Computed values

[r²SCAN] CsAuH4 [C2/c]: electron effective mass along a direction 6° from [001] = 0.63 m₀, conduction-band effective mass 6° off the bc-plane normal = 0.99 m₀, effective mass of electrons along the crystallographic b axis = 1.1 m₀
[r2SCAN+rVV10] Cs2Ca3Cl8 [C2/m]: effective mass of electrons along the crystallographic b axis = 0.47 m₀, m_e* at 4° from [10−1] = 0.56 m₀, electron effective mass along a direction 23° from the reciprocal axis c* = 0.58 m₀
[r²SCAN] PtSbS [Pca21]: DOS at the Fermi level = 0.23 per eV per atom
[r2SCAN+rVV10] C31H34Co3O6P3 [P1, triclinic]: electron effective mass for density of states calculations = 19 m₀, effective density of states in the conduction band at room temperature = 2e+21 per cm³, energy distance from the lowest conduction band to the next = 0.57 eV, density of states effective mass of holes = 16 m₀, effective DOS N_v (T = 300 K) = 1.6e+21 per cm³, energy offset between the first and second valence bands = 0.00 eV
[r²SCAN] Rh3Li3GeO8 [R-3m, rhombohedral]: E above hull = 26 meV atom⁻¹, atomisation energy per atom = 4.70 eV/atom, crystallographic density D_x = 5.92 g cm⁻³
[r2SCAN+rVV10] Rb3K4AgCl8 [C2/m]: volume = 30.7 A^3/atom
[r2SCAN+rVV10] C10H18Cl4CuN4 [P-1]: m_e* at 12° from b = 39 m₀
[r²SCAN] RuCoSc2 [Fm-3m, cubic]: nearest-neighbour Sc–Co distance = 2.75 Å, nearest-neighbour Sc–Ru distance = 2.75 Å
[r²SCAN] ZrRh4Zn2Ga [P4/mmm] (remark: metallic, and in good metals electrons carry most of the heat): B/G = 2.40, longitudinal sound velocity = 5.49 km/s, shear sound velocity = 2.84 km/s, average speed of sound = 3.18 km/s, T_D = 390 K, κ_L,min = 1.1 W/m-K
[r²SCAN] CoLaGeSi [P21/m, monoclinic]: V_zz at the La nucleus = 3.63 ×10²¹ V/m², asymmetry parameter η of the La EFG tensor = 0.36, magnitude of e²qQ/h at the La site = 18.1 MHz, highest zero-field quadrupole resonance frequency of the La nuclei = 3.82 MHz, V_zz at the Co nucleus = 3.98 ×10²¹ V/m², asymmetry parameter η of the Co EFG tensor = 0.88
[r2SCAN+rVV10] tetragonal AgI [P4/nmm, tetragonal]: B/G = 2.74, longitudinal sound velocity = 2.04 km/s, shear sound velocity = 1.01 km/s, average speed of sound = 1.14 km/s, T_D = 108 K, κ_L,min = 0.23 W/m-K; vs experiment: AgI (B3, F-43m): transverse speed of sound = 0.86 km/s (polycrystal); AgI (phase not stated): longitudinal speed of sound = 2.29 km/s (298 K); AgI (zincblende, F-43m): Debye temperature = 134 K
[r2SCAN+U+rVV10] WCl3 [P1, triclinic]: volume = 23.2 A^3/atom
[r²SCAN] ZnFeGe4 [I4/mcm, tetragonal]: Fe-3d N(E_F) per eV per Fe atom = 0.47, Zn-3d N(E_F) per eV per Zn atom = 0.005, Ge-4s N(E_F) per eV per Ge atom = 0.052, Ge-4p N(E_F) per eV per Ge atom = 0.099
[r2SCAN+U+rVV10] Mn2CuBr6 [Ibam, orthorhombic]: nearest-neighbour Cu–Br distance = 2.39 Å, nearest-neighbour Mn–Br distance = 2.51 Å
[r²SCAN] Sr2SiS4 [P21/m, monoclinic]: avg. Bader charge (Sr) = 1.58 e, avg. Bader charge (Si) = 2.71 e, avg. Bader charge (S) = -1.47 e
[r²SCAN] SrIrBN [P4/nmm]: real part of the dielectric constant at a wavelength of 633 nm = 1.1, ε_2 at 633 nm = 11
[r2SCAN with spin–orbit coupling] ZrNbO4 [C2/m]: spin-orbit-induced spin splitting in the valence band = 0.00 meV, VB spin-splitting coefficient α = 0.00 eV Å, spin splitting of the conduction band = 0.00 meV, spin-splitting strength α in the conduction band = 0.00 eV Å
[HSE06] Li3CmBi2 [P-3m1, trigonal]: theoretical band gap E_g = 0.00 eV
[r2SCAN+rVV10] Ca2Cd2Sb3 [C2/m]: theoretical lowest direct bandgap = 0.55 eV, theoretical E_g^SOC = 0.43 eV
[r²SCAN] iodopyromorphite (Pb5P3O12I): V_zz at the P nucleus = 2.30 ×10²¹ V/m², asymmetry parameter η of the P EFG tensor = 0.64, V_zz at the I nucleus = -3.77 ×10²¹ V/m², asymmetry parameter η of the I EFG tensor = 0.00, magnitude of e²qQ/h at the I site = 62.6 MHz, highest zero-field quadrupole resonance frequency of the I nuclei = 18.8 MHz
[r²SCAN] Am6YO12 [R-3, rhombohedral]: net magnetization = 1.37 T, electron spin polarisation at ε_F = 100 %
[r2SCAN+rVV10] C8H34Co4N4O18P6 [P-1, triclinic]: average Bader volume per N atom = 10.8 Å^3, average Bader volume per H atom = 6.2 Å^3, average Bader volume per Co atom = 11.8 Å^3, average Bader volume per C atom = 8.6 Å^3, average Bader volume per P atom = 3.8 Å^3, average Bader volume per O atom = 17.2 Å^3
[r2SCAN+rVV10] Bi2Tl3SbTe6 [C2/m, monoclinic]: electron effective mass along a direction 2° from the reciprocal axis c* = 0.21 m₀, electron effective mass perpendicular to that direction = 0.13 m₀
[r²SCAN] Cr2YSi2 [I4/mmm, tetragonal]: ratio of absorption cross-section to particle volume for a small sphere suspended in water at wavelengths of 400 to 700 nm = 12 μm²/μm³, ratio of absorption cross-section to particle volume for a small sphere suspended in water at wavelengths of 700 to 1350 nm = 5.2 μm²/μm³